DFT results

Compound  Case  Theory  Remark  ¹⁷O C_Q [MHz]
underdense amorphous InGaZnO4 of density 5.53 g/cm³  O atom (bonded to 3 In and 1 Zn; 3.47 Å from the defect) at interstitial H (charge -1; as a hydroxyl; nearest metals Zn at 2.4 Å, Zn at 2.6 Å, In at 2.8 Å, Zn at 3.2 Å and In at 3.3 Å)  HSE06 on r2SCAN geometries  such values missed their lab check; a learned potential made the glass; metals trap two of the electrons, and in HSE06 such forms are almost never as stable as charge +1  -2.02